We ran DFT-HSE06 on Sn4Pd2La3 [C2/m] and found that its DOS within ~0.2 eV of E_F is 0.395 states/eV per atom. When the VTi2Si2 (100) surface [P4/mbm] (t_film = 9.6 Å) is calculated with DFT (LDA), the DOS within ~0.2 eV of E_F is 1.065 states/eV per atom, the spin polarization near E_F is -0.57 % and the largest on-site spin moment is 0.245 μB.